Computed values

We ran PET-OMAD-S (machine-learned potential) on GeNi2(11-20) (space group P63/mmc) (6.0 Å thick) and found that its E_surf is 1.45 J/m^2.